formula; space group; case; functional; nearest-neighbour K–As distance, charge state +1 [Å]; K displacement from the ideal lattice site, charge state +1 [Å]; nearest-neighbour K–As distance, charge state 0 [Å]; K displacement from the ideal lattice site, charge state 0 [Å]; nearest-neighbour K–As distance, charge state -1 [Å]; K displacement from the ideal lattice site, charge state -1 [Å]
Al₂SbAs; P4̄m2, no. 115; potassium-on-aluminum substitution (KAl), an ordered alloy; DD-RSH-CAM; 3.09; 0.99; 2.90; 1.05; 2.91; 1.08